- In3Ag5O4 (space group C2/m): PW91 density of states N(E) averaged over approximately EF ± 0.4 eV 0.110 states/eV per atom
- VTaNbC3 (space group #164), ordered P-3m1 structure with 33% unlike-atom pairs: r2SCAN meta-GGA density of states N(E) averaged over approximately EF ± 0.4 eV 0.395 states/eV per atom, relative energy vs. P3m1 ordering -0.656 meV/atom
- IrNb (space group P4/mmm): PW91 density of states N(E) averaged over approximately EF ± 0.4 eV 0.846 states/eV per atom
- PtAl (space group #123): DFT (PBEsol) density of states N(E) averaged over approximately EF ± 0.4 eV 0.330 states/eV per atom
- Hf3TiNb2N6 (space group #12), +3% strain along [001], no Poisson relaxation: DFT (PBE) density of states N(E) averaged over approximately EF ± 0.4 eV 0.380 states/eV per atom, total energy per atom referenced to zero strain 13.04 meV/atom, uniaxial stress (tension positive) 12.32 GPa
- Ti4Pt3RuSi8 (space group Pm): optB88-vdW density of states N(E) averaged over approximately EF ± 0.4 eV 0.625 states/eV per atom
- rhombohedral bismuth (space group #166): DFT (PBEsol) density of states N(E) averaged over approximately EF ± 0.4 eV 0.196 states/eV per atom, relative energy vs. the Pm-3m polymorph -38.00 meV/atom
- Ta2WMo3C6 (space group #8), under uniaxial strain of +1.5% in the [001] direction: DFT (PBE) density of states N(E) averaged over approximately EF ± 0.4 eV 0.464 states/eV per atom, total energy per atom referenced to zero strain 2.348 meV/atom, uniaxial stress (tension positive) 5.245 GPa
- RuCo11 (space group Pmm2): PW91 density of states N(E) averaged over approximately EF ± 0.4 eV 1.180 states/eV per atom, spin polarisation of the electronic states near the Fermi level -31.04 %, largest on-site spin moment 1.617 μ_B
- RuCo2PdSi8 (space group #10): DFT (PBE) density of states N(E) averaged over approximately EF ± 0.4 eV 0.345 states/eV per atom
- RbAgF3 (space group #221), relaxed from Pm-3m: PBE+D3(BJ) density of states N(E) averaged over approximately EF ± 0.4 eV 0.259 states/eV per atom
- ThAl2C (space group #166): vdW-DF-cx density of states N(E) averaged over approximately EF ± 0.4 eV 0.492 states/eV per atom
- Hf3NbFe8 (space group #156), under uniaxial strain of +1.6% in the [0001] direction: DFT (PBEsol) density of states N(E) averaged over approximately EF ± 0.4 eV 0.911 states/eV per atom, spin polarisation of the electronic states near the Fermi level -3.26 %, largest on-site spin moment 2.057 μ_B
- Mo3ReS8 (space group Pmm2): optB88-vdW density of states N(E) averaged over approximately EF ± 0.4 eV 0.239 states/eV per atom
- Zr3TiZn8 (space group R3m), +2.25% uniaxial strain along [0001]: r2SCAN meta-GGA density of states N(E) averaged over approximately EF ± 0.4 eV 0.967 states/eV per atom, total energy per atom referenced to zero strain 3.473 meV/atom, uniaxial stress (tension positive) 3.280 GPa
- WMoTe4 (space group P21/m): optB88-vdW (remark: doubtful: the average over energy may be far from the value at the Fermi level itself, and can even change the other way) density of states N(E) averaged over approximately EF ± 0.4 eV 0.331 states/eV per atom
- Nb3Se4 (space group #176): r2SCAN meta-GGA density of states N(E) averaged over approximately EF ± 0.4 eV 0.423 states/eV per atom, modulus of rigidity (Hill average) 46.15 GPa, Hill Young's modulus EH 115.3 GPa, C11 111.9 GPa, C12 37.58 GPa, C13 62.36 GPa
- HfZr5N6 (space group C2/m): r2SCAN meta-GGA density of states N(E) averaged over approximately EF ± 0.4 eV 0.309 states/eV per atom
- MoReTe4 (space group C2/m), -1.2% uniaxial strain along [010]: optB88-vdW density of states N(E) averaged over approximately EF ± 0.4 eV 0.379 states/eV per atom
- Li2Pt7Pd7 (space group Cm), +0.8% biaxial strain in the (010) plane: DFT (PBE) density of states N(E) averaged over approximately EF ± 0.4 eV 1.095 states/eV per atom, total energy per atom referenced to zero strain 1.533 meV/atom, mean biaxial stress (tension positive) 2.438 GPa
- TaNbW2O8 (space group #35), ε_biax = -2% in the (010) plane: r2SCAN meta-GGA density of states N(E) averaged over approximately EF ± 0.4 eV 0.324 states/eV per atom, total energy per atom referenced to zero strain 21.18 meV/atom, mean biaxial stress (tension positive) -15.04 GPa
- Ga5AlN5P (space group #156), P = 8 GPa: DFT-LDA density of states N(E) averaged over approximately EF ± 0.4 eV 0.056 states/eV per atom
- Hf2ZrNbO8 (space group #25), ε_biax = +2% in the (001) plane: DFT (PBE) (remark: doubtful: the average over energy may be far from the value at the Fermi level itself, and can even change the other way) density of states N(E) averaged over approximately EF ± 0.4 eV 0.253 states/eV per atom
- Fe4Ta2O9 (space group P-3c1): revPBE density of states N(E) averaged over approximately EF ± 0.4 eV 0.522 states/eV per atom, spin polarisation of the electronic states near the Fermi level -99.99 %, largest on-site spin moment 3.609 μ_B
- Pd2SeS3 (space group #7), ε_biax = +1.6% in the (001) plane: TPSS density of states N(E) averaged over approximately EF ± 0.4 eV 0.158 states/eV per atom
- Hf4GaN3 (space group #194): DFT (PBEsol) density of states N(E) averaged over approximately EF ± 0.4 eV 0.228 states/eV per atom
- C14 SrMg2 (space group #194): PBEsol+D3(BJ)+U density of states N(E) averaged over approximately EF ± 0.4 eV 0.737 states/eV per atom
- hP12-tungsten diboride (space group #194), ε_biax = +1% in the (10-10) plane: DFT (PBE) density of states N(E) averaged over approximately EF ± 0.4 eV 0.293 states/eV per atom, total energy per atom referenced to zero strain 4.100 meV/atom, mean biaxial stress (tension positive) 7.036 GPa
- NbWMo2Se8 (space group #25), +3% equibiaxial strain in (010), other strain components zero: DFT-LDA (remark: doubtful) density of states N(E) averaged over approximately EF ± 0.4 eV 0.270 states/eV per atom
- Mn3IrN (space group #115): r2SCAN meta-GGA density of states N(E) averaged over approximately EF ± 0.4 eV 0.416 states/eV per atom, largest on-site spin moment 3.357 μ_B
- Nb6WC2N5 (space group #156), ε_biax = +0.5% in the (0001) plane: PW91 density of states N(E) averaged over approximately EF ± 0.4 eV 0.295 states/eV per atom
- TaW5N6 (space group #12): DFT (PBEsol) density of states N(E) averaged over approximately EF ± 0.4 eV 0.379 states/eV per atom